Simulation summary

With r2SCAN+rVV10, we obtain for CoSnC4O4Cl3 (R3) a calculated minimum direct band gap of 3.17 eV.
Calculations on AcCuCl4 (P-6) with DFT-HSE06 yield a calculated minimum direct band gap of 3.41 eV.
With DFT-HSE06, we obtain for Fr2LiOs(CN)6 (Fm-3m) a calculated minimum direct band gap of 1.26 eV.
With DFT-HSE06, we obtain for K2SrTe2 (P-3m1) a calculated minimum direct band gap of 2.97 eV.
Calculations on Rb2FeAuCl6 (I4/mmm) with r2SCAN+rVV10 yield a calculated minimum direct band gap of 0.57 eV.
Calculations on RbCrH2O (Ama2) with DFT-r2SCAN yield a calculated minimum direct band gap of 1.57 eV.
Calculations on NaBi4CoO8 (P-1) (non-spin-polarized) with r2SCAN+U yield a calculated minimum direct band gap of 2.23 eV.
Calculations on ZnMoTeO6 (P21212) with DFT-HSE06 yield a calculated minimum direct band gap of 4.29 eV.
Calculations on TlAgCd2Te3 (R3m) with DFT-HSE06 yield a calculated minimum direct band gap of 0.35 eV.
Calculations on TlAuSe (C2/m) with r2SCAN+rVV10 yield a calculated minimum direct band gap of 0.73 eV.
Calculations on zinc-blende SiC with DFT-r2SCAN yield a calculated minimum direct band gap of 5.04 eV. Experimentally, SiC (F-43m) has a smallest direct gap of 6.0 eV (3C, 298 K).
With DFT-HSE06, we obtain for Nd2O3 (Cmc21) (remark: 4f levels left out) a calculated minimum direct band gap of 4.50 eV. As measured, Nd2O3 (C-form, Ia-3) has an optical gap of 4.0 eV (film, 298 K, UV absorption edge).
With DFT-HSE06, we obtain for CsGeF3 (R3m) a calculated minimum direct band gap of 4.90 eV.
Calculations on UO2Cl2 (Imma) with r2SCAN+U yield a calculated minimum direct band gap of 1.43 eV.
Calculations on Lu2GeWO8 (I-4) with DFT-HSE06 yield a calculated minimum direct band gap of 4.83 eV, a calculated Eg (with SOC) of 4.64 eV, a D_calc of 8.82 g/cm³ and an energy above the convex hull of competing phases of 11 meV atom⁻¹.
Calculations on CoFeCrO4 (Imma) with DFT-r2SCAN yield a calculated minimum direct band gap of 0.95 eV.